Simulation summary

With r2SCAN on HSE06 geometries, we obtain for C on O's site next to Zr on Hf's site in monoclinic HfO2 (P21/c) (charge +3, spin 1/2, on the O site with 3 Hf at a mean 2.08 Å, about C1 symmetry, nucleus: O with 1 C at 1.40 Å and 3 Hf at 2.19 to 2.60 Å, 1.4 Å from the atom with the most spin) (remark: in a test radical the isotropic part was over 25% off the all-electron value) a ¹⁷O A_iso of -19.5 MHz and an anisotropic part b of the ¹⁷O hyperfine interaction (A∥ = a_iso + 2b) of -14.7 MHz.